First-principles data

Formula  Symmetry  Theory  Calculated E_g^dir [eV]
AlO (aluminum monoxide)  Pnnm  hybrid DFT (HSE06)  3.15